DFT results

We ran HSE06+SOC on holes in strontium niobium oxide (SrNb4O11) in #182 and found that its 300 K Seebeck coefficient when doped to 1e+18 carriers per cubic centimeter is 614 μV K⁻¹, its 300 K Seebeck coefficient when doped to 1e+19 carriers per cubic centimeter is 418 μV K⁻¹, its 300 K Seebeck coefficient when doped to 1e+20 carriers per cubic centimeter is 245 μV K⁻¹ and its 300 K Seebeck coefficient when doped to 1e+21 carriers per cubic centimeter is 136 μV K⁻¹.